| Compound | System | Method | Remark | Result |
|---|---|---|---|---|
| C on Si's site near the interface of nitrided SiO2 on the polar faces of 4H-SiC | 0.7 Å into the 4H-SiC from interface 1, the Si face, (0001), of 4H-SiC against nitrided SiO2, at a site bonded to 3 C + 1 N | HSE06 hybrid DFT | one site in one model; this method missed its lab check | isotropic C-13 hyperfine parameter of the atom with the largest spin population, charge -1 127.8 MHz |
| C substituting for O, with H added, near the a-Al2O3/a-InGaZnO4 interface | z = 6.3 Å into amorphous InGaZnO4, with z = 0 at interface 2 | HSE06 hybrid DFT | one site in one model; its depth differs with its charge; this method missed its lab check | isotropic C-13 hyperfine parameter of the atom with the largest spin population, charge +2 42.2 MHz |
| interstitial C near the interface of Al2O3 on 4H-SiC(0001) | 3.1 Å into the amorphous Al2O3 from interface 1, the Si face, (0001), of 4H-SiC against Al2O3, bonded to 1 Al + 2 O at charge +2, bonded to 4 Al at charge -4 | HSE06 hybrid DFT | one site in one model; its depth differs with its charge; this method missed its lab check | isotropic C-13 hyperfine parameter of the atom with the largest spin population, charge +1 122.8 MHz |
| C on O's site with added H near the interface of amorphous Al2O3 on β-Ga2O3(-201) | 3.4 Å into the β-Ga2O3 from interface 1 | HSE06 hybrid DFT | one site in one model; the passivant doesn't stay bonded at the defect; this method missed its lab check | isotropic C-13 hyperfine parameter of the atom with the largest spin population, charge +4 121.4 MHz |